With PBEsol, we obtain for a film with its surfaces parallel to the (110) planes of CuZn (film thickness ~8 Å) an electronic density of states near the Fermi level (within about 0.2 eV) of 0.366 states/eV per atom.
With PBEsol, we obtain for an atomically thin sheet of MnFeSe2 (space group P-4m2) (4-layer-thick film) an electronic density of states near the Fermi level (within about 0.2 eV) of 0.895 states/eV per atom, a spin polarization around the Fermi energy of 0.24 % and a maximum spin magnetic moment on a single atom of 1.830 Bohr magnetons.
Calculations on Ag (space group Fm-3m) with PBEsol (remark: doubtful) yield an electronic density of states near the Fermi level (within about 0.2 eV) of 0.275 states/eV per atom.
Calculations on the (001) orthorhombic manganese phosphide surface (11.7 Å thick) with PBE yield an electronic density of states near the Fermi level (within about 0.2 eV) of 0.564 states/eV per atom, a spin polarization around the Fermi energy of -36.49 % and a maximum spin magnetic moment on a single atom of 2.272 Bohr magnetons.
With PBEsol, we obtain for the (110) surface of L10 NiPt (space group P4/mmm) (5.7 Å film) an electronic density of states near the Fermi level (within about 0.2 eV) of 1.659 states/eV per atom, a spin polarization around the Fermi energy of -45.48 % and a maximum spin magnetic moment on a single atom of 0.873 Bohr magnetons.
With LDA, we obtain for SnPbGe2 (space group Pmn2_1) (remark: doubtful) an electronic density of states near the Fermi level (within about 0.2 eV) of 0.096 states/eV per atom.
With PBE+D3(BJ), we obtain for beta-Sn-type indium antimonide an electronic density of states near the Fermi level (within about 0.2 eV) of 0.405 states/eV per atom and a mean magnitude of the group velocity on the Fermi surface of 12.10 10⁵ m/s.
Calculations on the (001) Ni3Al4 surface (space group C2/m) (4.6 Å thick) with PBEsol yield an electronic density of states near the Fermi level (within about 0.2 eV) of 0.584 states/eV per atom.
With WC, we obtain for Pt3Hg (space group Pm-3m) an electronic density of states near the Fermi level (within about 0.2 eV) of 1.014 states/eV per atom and a mean magnitude of the group velocity on the Fermi surface of 3.791 10⁵ m/s.
With PBEsol, we obtain for the (010) HfTa3 surface (space group Cmmm) (11.8 Å thick) an electronic density of states near the Fermi level (within about 0.2 eV) of 1.440 states/eV per atom.
Calculations on the (11-20) MgAl2 surface (space group P-3m1) (5.9 Å thick) with LDA (remark: doubtful) yield an electronic density of states near the Fermi level (within about 0.2 eV) of 0.497 states/eV per atom.
With PBE, we obtain for the (001) Ta2HfSi6 surface (space group C222) (19.9 Å thick) an electronic density of states near the Fermi level (within about 0.2 eV) of 0.388 states/eV per atom.
Calculations on the (010) surface of zirconium digermanide (ZrGe2) (space group Cmcm) (7.4 Å thick) with PBEsol yield an electronic density of states near the Fermi level (within about 0.2 eV) of 0.471 states/eV per atom.
With WC, we obtain for Ti3CN2 (space group Immm) an electronic density of states near the Fermi level (within about 0.2 eV) of 0.353 states/eV per atom.
With PBEsol, we obtain for the (001) surface of iron monoboride (FeB) (space group Pnma) (4.0 Å thick) an electronic density of states near the Fermi level (within about 0.2 eV) of 0.414 states/eV per atom, a spin polarization around the Fermi energy of -34.72 % and a maximum spin magnetic moment on a single atom of 2.299 Bohr magnetons.
Calculations on the (11-20) TiSnSe surface (space group P3m1) (5.0 Å thick) with r2SCAN yield an electronic density of states near the Fermi level (within about 0.2 eV) of 0.392 states/eV per atom.